non-crystalline InGaZnO4, In atom (neighbours O at 2.13, 2.24, 2.27, 2.28 and 2.43 Å; nearest metal Ga at 2.98 Å; 2.12 Å from the defect) with the most spin in its sphere at an O vacancy (charge +1; the missing O was bonded to 1 In, 1 Ga and 1 Zn; nearest metals Ga at 1.8 Å, In at 2.1 Å, Zn at 2.7 Å, Zn at 3.0 Å and Ga at 3.4 Å) | HSE06 on r²SCAN geometries (remark: not checked against measurements; a learned potential made the glass; this method's Ga and In couplings were 30 to 70% too small in two measured radicals; the isotropic part lacks core polarization; this form is never the stable one in HSE06) | a_iso(¹¹⁵In): 2767 MHz | smallest-magnitude principal value of the ¹¹⁵In hyperfine tensor: 2694 MHz | intermediate-magnitude principal value of the ¹¹⁵In hyperfine tensor: 2699 MHz | ¹¹⁵In hyperfine coupling tensor principal component (largest in magnitude): 2908 MHz